PBEsol on r2SCAN geometries run on WSi2 (I4/mmm), Bi migration by the vacancy mechanism, on Si's site, paired with a vacancy of Si (remark: the same calculation in r2SCAN missed its lab check; may not be converged with the cell's size) finished: activation energy of diffusion at a fixed vacancy concentration = -0.09 eV
r2SCAN-D4/SMD//B3LYP-D4 run on In–O bond-breaking step in the wet etching of In2O3 (modeled by the In(OH)2(H2O)-OIn(OH)2(H2O) cluster) by CH3COOH(aq), 3 additional explicit waters, etchant concentration 1 mol/L, via initial coordination of the entering group to the metal (remark: this method missed its lab check; the metal has fewer neighbors than in many solids, so may react far more easily than its film; the metal may hold too few waters; ωB97M-V's barriers on metals are below measured ones; forms with a further bridge, which can be much lower, were left out) finished: Gibbs energy barrier at 25 °C (largest rise from the reactants or any minimum reached first) = 40.2 kJ/mol, log10 of the Eyring rate per bond in s⁻¹ (25 °C, 1 mol/L of etchant) = 5.7
r2SCAN+rVV10 run on hydroxylated wurtzite ZnO(0001) (5.6 bridging OH/nm²), band of the Zn-O stretch of OH bonded to Mo and Zn (one mode per cell) at the reacting site after the step O-H* + MoO2Cl2 → O-MoO2Cl* + HCl, A_cell = 1.1 nm² (remark: not checked against measurements; the slab has an unscreened polarization field; the product may have lower forms) finished: infrared intensity (per cell, field normal to the surface) = 4.5 km/mol
LAK on r2SCAN geometries run on amorphous In-Ga-Zn oxide (In:Ga:Zn = 3:1:1), O atom (bonded to 1 In, 1 Ga and 1 Zn; 2.40 Å from the defect) at an O vacancy holding two H (charge +2; as one H on metal and a hydroxyl; the missing O was bonded to 1 In and 2 Ga; nearest metals Ga at 1.9 Å, Ga at 2.2 Å, In at 2.8 Å, In at 3.4 Å and In at 3.5 Å) (remark: such values missed their lab check; a learned potential made the glass) finished: quadrupole coupling C_Q of ¹⁷O = 3.48 MHz
HSE06 run on zirconium(IV) oxide (P4_2/nmc, #137), In replacing Zr (remark: the host's gap may be too narrow; not checked against measurements) finished: transition level above valence band (+1/-1) = 1.54 eV, transition level below conduction band (+1/-1) = 4.17 eV
r2SCAN ΔSCF on r2SCAN+rVV10 geometries run on bare Al(111), C atom (bonded to 3 H and N; one of 6 alike) of intact adsorbed ZrCp(NMe2)3, coverage 0.91 per nm² (remark: its lab check passed, but had no case like this; partly dissociated, with a bond stretched by over 18%; the hole is probably overscreened in this small cell) finished: core-level C 1s binding energy (from the Fermi level, calibrated to one measured line) = 285.75 eV
PBEsol run on self-diffusion along the symmetric tilt grain boundary of hcp Ru (boundary plane (10-13), tilt axis [1-210]) (remark: the same calculation in r2SCAN missed its lab check) finished: activation energy including any defect formation (along [1-210]) = 3.15 eV, activation energy including any defect formation (along [30-3-2]) = 4.93 eV, activation energy in the easiest direction minus the bulk's = -2.41 eV
HSE06 ΔSCF on r2SCAN geometries run on α-quartz GeO2 (P3121), Si on Ge's site next to Si on Ge's site, charge 0, atom: Si with 4 O at 1.62 to 1.63 Å, part of the defect (remark: such values missed their lab check; the frozen core may make Si's shifts 10 to 20% too large) finished: core-level Si 2p binding-energy shift (relative to Si on Ge's site at charge 0) = 0.07 eV
B3LYP-D4/C-PCM run on the first transition state in the aqueous cleavage of the B-O bond of B(OH)F-OSi(OH)3 (a cluster model of borosilicate glass) by two HF, 3 further explicit waters, etchant at 1 mol/L, its parts already together, associative path; at this point: B-F forms and H transfer finished: B-O distance (bond to the leaving group) = 1.365 Å, magnitude of the imaginary frequency = 171 cm-1, B-F distance (forming bond) = 2.144 Å, angle between the forming bond and the bond to the leaving group = 97 degrees
r2SCAN+rVV10 run on short-circuited metal-ferroelectric-metal capacitor with (001)-oriented Pca21 ZrO2 and IrAl(110) electrodes, 8 cation planes thick, CsCl-type IrAl strained to fit the film, abrupt single-domain model, polarization counted from cubic fluorite, polarized from bottom to top, with one O moved from the film's outermost layer into the electrode at the top interface, one per 80 Å², neutral cell, planes counted from the interface that the polarization points away from (remark: not checked against measurements) finished: mean cation Bader charge in cation plane 7 = 2.67 e, mean cation Bader charge in cation plane 8 = 2.39 e
optB88-vdW//rev-vdW-DF2 run on decomposition of Nb(CH3)3Cl2* to Nb(CH2)(CH3)2Cl2* + H* over silicon-terminated NbSi2(10-12) with preadsorbed chlorine (7.8 atoms/nm²), lateral cell area: 1.53 nm² (remark: the same calculation in rev-vdW-DF2 missed its lab check on clean surfaces' barriers; the layer has a lower arrangement that the search missed; the surface itself rearranges; the layer rearranges into a higher form than its reference, and a lower one may exist; it binds differently on the clean surface) finished: energy of the transition state less that on the clean surface, both relative to the gas = 2.44 eV
r2SCAN run on non-crystalline Ga-Zn oxide of metal composition Ga:Zn = 1:2, Ga atom (bonded to 4 O; 3.16 Å from the defect) at an O vacancy (charge +2; the missing O was bonded to 1 Ga and 3 Zn; nearest metals Zn at 2.5 Å, Zn at 2.7 Å, Zn at 2.8 Å, Zn at 2.9 Å and Ga at 3.0 Å) (remark: such values missed their lab check; a learned potential made the glass; includes a lasting rearrangement of the glass) finished: quadrupole coupling C_Q of ⁷¹Ga = -8.7 MHz, field-gradient asymmetry η = 0.48
DD-PBE0 on HSE06 geometries run on β-trisilicon tetranitride, Ge replacing Si neighboring Mg replacing Si, charge -1, spin 1/2, about Cs symmetry, nucleus: Si with 4 N at 1.72 to 1.73 Å, 1.73 Å from the atom with the most spin (remark: the isotropic part lacks core polarization) finished: isotropic ²⁹Si hyperfine coupling a = 28.9 MHz, axial ²⁹Si hyperfine coupling b (A∥ = a + 2b) = 0.37 MHz
HISS run on hafnium on the molybdenum site near the a-HfO2/1L-MoS2 interface, depth 3.0 Å in the MoS2 monolayer from interface 2, 6 S neighbours (remark: one site in one model) finished: transition level above valence band of monolayer MoS2 (-1/-2) = 1.21 eV
RPBE//r2SCAN+rVV10 run on (11-20) surface of α-AlF3, ligand transfer F* + AlCl(CH3)2 → Cl* + AlF(CH3)2, which hands Cl to a top Al atom (originally bonded to 5 F), A = 1.39 nm² per surface cell (remark: r2SCAN+rVV10 missed its lab check on barriers; a higher saddle may lie on the way; a lower path may exist) finished: activation barrier (from the adsorbed state) = 0.39 eV, transition-state energy (relative to the separated reactants) = -0.53 eV, reverse barrier (from the adsorbed products) = 0.28 eV
rev-vdW-DF2 run on bare rutile SnO2(110), ordered monolayer of the carboxylic acid C12H24O3 (R-COOH → RCOO* + H*, R = 11-hydroxyundecyl, H* on a surface anion), 3.11 molecules per nm², 2 per cell (remark: this kind of calculation missed its lab check; sensitive to the slab's thickness) finished: monolayer thickness (from the uncoated surface's top atom to the molecules', not counting H) = 9.5 Å
binary-encounter-Bethe (BEB) theory on G0W0 levels//ωB97X-D3(BJ) run on gaseous SeMe(SMe), name: (methanethiolato)(methyl)selenium (remark: not checked against measurements) finished: electron energy at the peak of the ionization cross section = 62 eV
PBEsol on rescaled r2SCAN geometries run on Ta2N (P-3m1), free-standing 2.94 nm thick (0001) film, 18 atomic layers, both faces Ta-terminated and cut 1.26 Å above the next N layer, 300 K, current along [11-20] (remark: not checked against measurements) finished: ballistic conductance per width = 21.5 G₀/nm, ballistic conductance per cross-sectional area = 0.569 ×10¹⁵ S/m², ratio to the bulk's ballistic conductance per area = 0.822, ratio to the bulk's conductivity (at the same constant relaxation time) = 0.615
optB86b-vdW on r2SCAN geometries run on Ti2AlN (P63/mmc), Be on Ti's site (remark: not checked against measurements) finished: solution energy (against bulk Be and bulk Ti) = 2.62 eV
r2SCAN+rVV10//rev-vdW-DF2 run on bond-breaking step Al(CH3)3I* → Al(CH3)2I* + CH3* on the Al/Cu-terminated (101) slab of θ-CuAl2 (remark: the same calculation in rev-vdW-DF2 missed its lab check) finished: activation barrier from the adsorbed reactant = 0.93 eV
transition-state theory on HSE06-D3(BJ)//r2SCAN+rVV10 run on clean bixbyite Sc2O3(111), ligand transfer O* + SO2Cl2 → O-SO2Cl* + Cl*, which hands Cl to a top Sc atom (originally bonded to 5 O), A = 1.67 nm² per surface cell (remark: not checked against measurements; the ligand ends on another atom) finished: log10 of the rate of crossing the barrier in s⁻¹ (from the gas at 1 Torr, per free site, 250 °C) = 4.2, log10 of the rate of crossing the barrier in s⁻¹ (from the gas at 1 Torr, per free site, 350 °C) = 3.6, log10 of the rate constant of crossing the barrier in s⁻¹ (from the adsorbed state, 150 °C) = 5.6, log10 of the rate constant of crossing the barrier in s⁻¹ (from the adsorbed state, 250 °C) = 6.8, log10 of the rate constant of crossing the barrier in s⁻¹ (from the adsorbed state, 350 °C) = 7.7
r2SCAN+rVV10 run on Hf2Si2O5N2 (amorphous), reaction Hf-O + NH3 → Hf-NH2 + H-O of one molecule with one Hf-O bond, Hf–O site (1.96 Å, chosen for a low product energy), molecule absent: attacked Hf bonded to 6 O, leaving O to 2 Hf, angle 147° relative to the bond (remark: a learned potential made the glass) finished: Bader charge of the attacked Hf = 2.64 e, Bader charge of the leaving O = -1.21 e
r2SCAN on r2SCAN+rVV10 geometries run on amorphous Al2O3 bearing 7.2 fluorine atoms per square nanometer, O atom (bonded to H and O; donating an H bond to F) of intact adsorbed H2O2, areal coverage of 0.90 per square nanometer (remark: one small patch, and a learned potential made the glass; the surface is metastable, as it has a lower form; a bond of the surface opens; less sure, as electrons probably drifted into a level that the hole pulls down) finished: Bader charge of O (with the core hole, counting its charge) = -0.29 e, adsorbate's gain of Bader electrons with the core hole (which overstates the charge transfer) = 0.24
r2SCAN+rVV10 run on ZrO2:Al (Pca2₁, 12.5% cation-site substitution, 3.12% of O sites vacant for charge balance), (001) film, in-plane biaxial strain +2%, a single quasi-random Zr28Al4O62 configuration (remark: not checked against measurements; the polar phase is strongly distorted; a more distorted form of the stress-free polar phase is lower; linear only in small fields) finished: mean static permittivity (at fixed strain) = 33.3, static permittivity normal to the film (at fixed strain) = 45.1, static permittivity along the long axis a (at fixed strain) = 22.4, static permittivity along b (at fixed strain) = 32.3, static permittivity along the polar axis c (at fixed strain) = 45.1